First-principles data

PBEsol ΔSCF on r2SCAN+rVV10 geometries predicts that an N atom (in C7H11HfN; bonded to 2 C and Hf, and to Hf of the surface) of the adsorbed product of the step O-H* + O-Hf(C5H5)(NMe2)2* → (O)2Hf(C5H5)(NMe2)* + HNMe2 (earlier: HfCp(NMe2)3 binds at O-H and loses NMe2 as HNMe2) on surface-hydroxylated m-HfO2(-111) (2.3 OH_t and 2.3 OH_br per nm²) (surface coverage 0.76 nm⁻²) (remark: not checked against measurements; the product may have lower forms) has a core-level N 1s binding-energy shift (relative to N bonded to 2 C and Hf in gaseous HfCp(NMe2)3, a mean over 3 such atoms) of 0.17 eV.

HSE06 ΔSCF on r2SCAN geometries predicts that the (Be(i) + Zn(Ga)) complex in wurtzite GaN (charge +1, atom: N with 1 Be at 1.66 Å, 3 Ga at 1.99 to 2.04 Å and 1 Zn at 2.16 Å, 1.7 Å from the defect) (remark: such values missed their lab check) has a core-level N 1s binding-energy shift (relative to the perfect crystal) of 0.71 eV.

PBEsol ΔSCF on r2SCAN+rVV10 geometries predicts that an N atom (bonded to 2 C and Si, and to Cu of the surface) of intact adsorbed SiMe3(NMe2) on clean Cu(100) (surface coverage 0.99 nm⁻²) (remark: not checked against measurements; the hole is probably overscreened in this small cell) has a core-level N 1s binding-energy shift (relative to N bonded to 2 C and Si in gaseous SiMe3(NMe2), after adding the adsorbate-free surface's work function) of 0.10 eV.

HSE06 ΔSCF on r2SCAN geometries predicts that the (H(i) + Mg(B)) complex in hexagonal BN (at the measured lattice, charge 0, atom: N with 1 H at 1.02 Å, 2 B at 1.45 Å and 1 Mg at 2.10 Å, 1.0 Å from the defect) (remark: such values missed their lab check) has a core-level N 1s binding-energy shift (relative to the perfect crystal) of 0.45 eV.